Calculated properties

crystal & system & method & remark & initial-state contribution to the In 1s binding energy shift from the average over In atoms in the defect-free film [eV] & initial-state chemical shift of the In 1s XPS binding energy from the same atom's defect-free value [eV] \\
\hline
amorphous In-Zn oxide (In:Zn = 2:1) & In atom (bonded to 4 O; 3.82 Å from the defect) at an O vacancy with one H 2.7 Å away (charge -1; as H on metal; the missing O was bonded to 3 In and 1 Zn; the metals nearest to the vacant site are In at 1.5 Å, In at 2.1 Å, Zn at 2.2 Å, In at 2.4 Å and In at 3.7 Å) & DFT (r2SCAN) & not checked against measurements; a learned potential made the glass; it may ionize in a larger cell; metals trap two of the electrons, and in HSE06 such forms are almost never as stable as charge +1; without the cell's charged background, about 0.2 eV higher per unit of positive charge; with the core hole its sign may differ & 0.13 & -0.14 \\
In$_{2}$O$_{3}$ (amorphous) & In atom (bonded to 5 O; 2.94 Å from the defect) at interstitial H (charge -1; as a hydroxyl; nearest metals In at 2.4 Å, In at 2.5 Å, In at 2.7 Å, In at 2.9 Å and In at 2.9 Å) & DFT (r2SCAN) & not checked against measurements; a learned potential made the glass; it may ionize in a larger cell; metals trap two of the electrons, and in HSE06 such forms are almost never as stable as charge +1; includes a lasting rearrangement of the glass; without the cell's charged background, about 0.2 eV higher per unit of positive charge; with the core hole its sign may differ & 0.69 & 0.39 \\
a-InGaO (In:Ga = 2:1) & In atom (neighbours O at 2.04, 2.05, 2.10, 2.16 and 2.35 Å; nearest metal In at 3.07 Å; 2.32 Å from the defect) at interstitial H (charge +1; as a hydroxyl; nearest metals In at 2.3 Å, Ga at 2.4 Å, Ga at 2.7 Å, In at 3.0 Å and In at 3.2 Å) & DFT (r2SCAN) & not checked against measurements; a learned potential made the glass; without the cell's charged background, about 0.2 eV higher per unit of positive charge; with the core hole its sign may differ & -0.03 & 0.24 \\
amorphous oxide with a metal composition of In:Ga:Zn = 3:1:1 & In atom (bonded to 6 O; 3.64 Å from the defect) at an O vacancy (charge +2; the missing O was bonded to 3 In and 1 Zn; nearest metals In at 2.5 Å, In at 2.6 Å, Zn at 2.7 Å, In at 2.9 Å and In at 3.4 Å) & DFT (r2SCAN) & not checked against measurements; a learned potential made the glass; without the cell's charged background, about 0.2 eV higher per unit of positive charge; with the core hole its sign may differ & 0.11 & 0.32 \\
low-density amorphous InGaZnO$_{4}$ (5.24 g/cm³) & In atom (bonded to 6 O; 3.94 Å from the defect) at an O vacancy with one H 2.5 Å away (charge -1; as H on metal; the missing O was bonded to 1 In and 2 Zn; the metals nearest to the vacant site are Zn at 1.2 Å, In at 1.9 Å, Zn at 2.8 Å, Ga at 3.1 Å and Ga at 3.4 Å) & DFT (r2SCAN) & not checked against measurements; a learned potential made the glass; metals trap two of the electrons, and in HSE06 such forms are almost never as stable as charge +1; without the cell's charged background, about 0.2 eV higher per unit of positive charge; with the core hole its sign may differ & -0.25 & -0.33 \\
amorphous oxide with a metal composition of In:Ga:Zn = 2:1:2 & In atom (neighbours O at 2.06, 2.06, 2.19 and 2.22 Å; H at 1.85 and 2.37 Å; nearest metal In at 3.12 Å; 1.85 Å from the defect) at an O vacancy holding two H (charge 0; as two H on metals; the missing O was bonded to 1 In, 1 Ga and 1 Zn; nearest metals Ga at 1.7 Å, Zn at 2.1 Å, In at 2.2 Å, Zn at 3.4 Å and Ga at 3.5 Å) & DFT (r2SCAN) & not checked against measurements; a learned potential made the glass; with the core hole its sign may differ & 0.10 & 0.32 \\
amorphous oxide with a metal composition of In:Ga:Zn = 3:2:1 & In atom (neighbours O at 2.07, 2.17, 2.18 and 2.28 Å; H at 1.75 Å; nearest metal Ga at 3.22 Å; 1.75 Å from the defect) at interstitial H (charge -1; as H on metal; nearest metals In at 1.8 Å, Ga at 2.5 Å, Zn at 2.7 Å, In at 3.0 Å and Ga at 3.1 Å) & DFT (r2SCAN) & not checked against measurements; a learned potential made the glass; usually not the lowest form at this charge; without the cell's charged background, about 0.2 eV higher per unit of positive charge; with the core hole its sign may differ & -0.07 & -0.49 \\
amorphous oxide with a metal composition of In:Ga:Zn = 2:1:1 & In atom (with a share of the trapped electrons; neighbours O at 2.10, 2.10, 2.21, 2.32 and 2.33 Å; nearest metal In at 2.89 Å; 2.29 Å from the defect) at an O vacancy (charge 0; the missing O was bonded to 3 In and 1 Zn; nearest metals In at 1.8 Å, Zn at 2.1 Å, In at 2.3 Å, In at 2.3 Å and Ga at 3.3 Å) & DFT (r2SCAN) & not checked against measurements; a learned potential made the glass; with the core hole its sign may differ & 0.20 & 0.57 \\